When Rb3K3Se4Cl2 (P-62m) is calculated with HSEsol, the ΔH_f is -1.3 eV atom⁻¹.
We ran r²SCAN on KTa2Se6 (#12) and found that its net spin moment is 0.0 μ_B/atom.
We ran PBEsol on sinoite (Si2ON2) and found that its ΔH_f is -1.7 eV atom⁻¹. In the lab, it shows a formation enthalpy of -887.5 kJ/mol (sinoite, 298.15 K).
When HfCrSi (#62) (spin-unpolarized) is calculated with r²SCAN, the modulus of rigidity is 109 GPa and the Young's modulus of elasticity is 274 GPa.